Computed values

CuAu-type CuGaTe₂ / r2SCAN+rVV10 / ρ 5.99 g/cm3 / formation energy ΔE_cp relative to the most competing phases 8 meV per atom / cohesive energy 3.35 eV atom⁻¹ [experiment: CuGaTe2 (I-42d): cohesive energy 3.239 eV per atom (heat of atomization); CuGaTe2 (chalcopyrite, I-42d): density 5.99 g/cm³]
Cs₂TiMoN₄ (F4̄3m) / LDA / ρ 4.96 g/cm3
Ni7Ga8 (Pm-3m) / r2SCAN / ρ 8.59 g/cm3 / formation energy ΔE_cp relative to the most competing phases 57 meV per atom / cohesive energy 4.04 eV atom⁻¹ / Fermi-level density of states 0.41 per eV per atom
SrAs (P6̄2m) / r2SCAN+rVV10 / ρ 4.42 g/cm3 / formation energy ΔE_cp relative to the most competing phases -22 meV per atom / cohesive energy 3.80 eV atom⁻¹
Pt₂GaAl₃ (Pn3̄m) / r2SCAN+rVV10 / ρ 8.77 g/cm3 / formation energy ΔE_cp relative to the most competing phases 27 meV per atom / cohesive energy 5.27 eV atom⁻¹ / Fermi-level density of states 0.39 per eV per atom
L12 Fe₃Ge / r2SCAN / ρ 8.11 g/cm3 / formation energy ΔE_cp relative to the most competing phases -17 meV per atom / cohesive energy 4.54 eV atom⁻¹ / Fermi-level density of states 0.35 per eV per atom
MgAl (P4/nmm) / PBEsol / ρ 2.22 g/cm3 / Fermi-level density of states 0.37 per eV per atom
ZrWRe₂ (Fm3̄m) / r2SCAN / ρ 16.42 g/cm3 / formation energy ΔE_cp relative to the most competing phases 102 meV per atom / cohesive energy 7.39 eV atom⁻¹ / Fermi-level density of states 0.22 per eV per atom
K₂MgH₄ (I4/mmm) / r2SCAN / ρ 1.62 g/cm3 / formation energy ΔE_cp relative to the most competing phases -6 meV per atom
BaAu₂Si₂ (I4/mmm) / r2SCAN / ρ 9.14 g/cm3 / cohesive energy 4.10 eV atom⁻¹ / Fermi-level density of states 0.358 per eV per atom
Li₆Hg (R3̄) / r2SCAN / ρ 3.13 g/cm3 / formation energy ΔE_cp relative to the most competing phases 2 meV per atom / cohesive energy 1.58 eV atom⁻¹ / Fermi-level density of states 0.41 per eV per atom
YNiB₂ (Pnma) / r2SCAN / ρ 6.01 g/cm3 / formation energy ΔE_cp relative to the most competing phases 121 meV per atom / cohesive energy 5.78 eV atom⁻¹ / Fermi-level density of states 0.51 per eV per atom